SOGGA run on GaCoRuTa in F-43m, cubic finished: net magnetic moment μ = 0.2 μB per atom
r²SCAN run on SbBSe in R-3m, rhombohedral, +4.5% equibiaxial strain in (0001), other strain components zero finished: D(E) averaged from about 0.2 eV below to about 0.2 eV above E_F = 0.141 states/eV per atom
vdW-DF-C09 run on Bi2CaLi2Na2 in R-3m, rhombohedral finished: conduction-band effective mass = 0.05 m_0
LDA run on Hf2ZnSnO6 in R3, rhombohedral finished: hole effective mass (harmonic mean over directions) = 1.199 m_0